DFT-HSE06 gives a hafnium substitutional on zirconium (Hf_Zr) (8-fold site) in Zr5Ge3N (space group P6_3/mcm, #193) (doped with 10% hafnium) a density of electronic states g(E) within roughly 0.4 eV on either side of the Fermi level of 0.347 states/eV per atom.
DFT-PBEsol predicts that a neutral zinc-on-germanium antisite defect (Zn_Ge) in Cu2ZnGeS2Te2 (space group Fmm2, #42) (32-atom supercell, elemental reference states) has a defect formation enthalpy ΔH_f of -0.7 eV.
BEEF-vdW gives the (110) face of MgHf3N (space group Cmcm, #63) (t_film = 6.3 Å) a density of electronic states g(E) within roughly 0.2 eV on either side of the Fermi level of 1.262 states/eV per atom.
vdW-DF2 gives the (101) surface of La5PtZn4 (space group P4/mmm) (14.5 Å film) a density of electronic states g(E) within roughly 0.2 eV on either side of the Fermi level of 1.110 states/eV per atom.